Simulation summary

| Crystal | Space group | System | Functional | Remark | Result |
|---|---|---|---|---|---|
| FeSi-type RuSi | P213 | interstitial Mn | r2SCAN with HSE06 band edges | an unsure finite-size correction; a lower state may be missing; spin-orbit coupling matters here, and is left out; less sure for a partly filled d or f shell; a charge may not be stable; this method missed its lab check | transition level above valence band (+3/+2) 0.16 eV; transition level below conduction band (+3/+2) 0.58 eV; transition level above valence band (+2/+1) 0.38 eV; transition level below conduction band (+2/+1) 0.36 eV; transition level above valence band (+1/0) 0.41 eV; transition level below conduction band (+1/0) 0.33 eV |
| As1 Ga1 | - | C<sub>i</sub> defect, net spin moment: 1 μB for charge +1, 2 μB for charge 0, metastable defect configuration for charge +1 | HISS | the spin is unsure; this method missed its lab check | transition level above valence band (+1/0) 0.26 eV; transition level below conduction band (+1/0) 1.46 eV |
| interstitial Ti inside the layer in free-standing monolayer TiS3 | - | - | dielectric-dependent range-separated hybrid r2SCAN | depends on the cell's size; the same atoms are lower as another defect; such values missed their lab check | transition level above valence band (+2/+1) 0.43 eV; transition level below conduction band (+2/+1) 1.08 eV; transition level relative to the vacuum level (+2/+1) -5.60 eV |
| α-quartz SiO<sub>2</sub> | P3<sub>2</sub>21, no. 154 | B<sub>Si</sub>–P<sub>Si</sub>, net spin moment: 1 μB for charge +1, 0 μB for charge 0, metastable defect configuration for charge 0 | HSE | - | transition level above valence band (+1/0) 0.79 eV; transition level below conduction band (+1/0) 7.04 eV |